Simulation summary

Calculations on the titanium chloride TiCl₃ (P3̄1m) with LDA yield a theoretical band gap of 0.00 eV.

With GGA-PBE, we obtain for the niobium zirconium oxide Nb₃ZrO₈ (I4̄2m) (-1.5% (110) biaxial strain) a theoretical band gap of 0.00 eV.